Calculated properties

With HSE06+D3, we obtain for CIF3 in Cmc2_1 (-0.75% biaxial strain in the (010) plane) a length of lattice vector a of 8.029 Å, a cell parameter along the b axis of 10.81 Å, a c-axis length of 4.884 Å, a D_calc of 3.069 g cm⁻³, a mean NN distance of 1.495 Å and a shortest bond length from C to its first coordination sphere of 1.334 Å.
Calculations on KNaTa2O6 in Amm2 (+4.5% biaxial strain in the (001) plane) with PBEsol yield a length of lattice vector a of 8.294 Å, a cell parameter along the b axis of 5.867 Å, a c-axis length of 5.444 Å, a D_calc of 6.519 g cm⁻³, a mean NN distance of 2.152 Å and a shortest bond length from K to its first coordination sphere of 2.718 Å.
With r2SCAN+D3(BJ), we obtain for Sn3S4Te2 in P3m1 (-1% biaxial strain in the (0001) plane) a length of lattice vector a of 3.757 Å, a c-axis length of 18.95 Å, a D_calc of 5.301 g cm⁻³, a mean NN distance of 2.665 Å, a shortest bond length from Te to its first coordination sphere of 2.882 Å and a maximum distance from Te to its first-shell neighbors of 2.891 Å.
With r²SCAN, we obtain for V2B in I4/mcm (at 20 GPa) a length of lattice vector a of 5.213 Å, a c-axis length of 4.301 Å, a D_calc of 6.404 g cm⁻³, a mean NN distance of 2.201 Å, a shortest bond length from V to its first coordination sphere of 2.227 Å and a maximum distance from V to its first-shell neighbors of 2.757 Å.
Calculations on CO2 in P4_2/mnm (at 4 GPa) with HSE06+D3 yield a length of lattice vector a of 3.975 Å, a c-axis length of 4.489 Å, a D_calc of 2.061 g cm⁻³, a mean NN distance of 1.160 Å, a shortest bond length from C to its first coordination sphere of 1.160 Å and a maximum distance from C to its first-shell neighbors of 1.160 Å. As measured, CO2 (solid, Pa-3) at ambient pressure has a density of 1.56 g/cm³ (solid).
With r²SCAN, we obtain for Ta2W4Mo in R-3m (+1.2% uniaxial strain along [0001]) a length of lattice vector a of 4.494 Å, a c-axis length of 19.79 Å, a D_calc of 17.17 g cm⁻³, a mean NN distance of 2.736 Å, a shortest bond length from Mo to its first coordination sphere of 2.756 Å and a maximum distance from Mo to its first-shell neighbors of 2.796 Å.
Calculations on Sn3Ge7Si2 in Cm (-1% biaxial strain in the (010) plane) with r²SCAN yield a length of lattice vector a of 15.28 Å, a cell parameter along the b axis of 4.127 Å, a c-axis length of 9.785 Å, a D_calc of 5.154 g cm⁻³, a mean NN distance of 2.473 Å and a shortest bond length from Ge to its first coordination sphere of 2.384 Å.
With PBEsol, we obtain for Co3RuAg6Cu6 in Pm (-0.5% uniaxial strain along [100]) a length of lattice vector a of 4.614 Å, a cell parameter along the b axis of 2.663 Å, a c-axis length of 17.51 Å, a D_calc of 10.12 g cm⁻³, a mean NN distance of 2.601 Å and a shortest bond length from Ag to its first coordination sphere of 2.655 Å.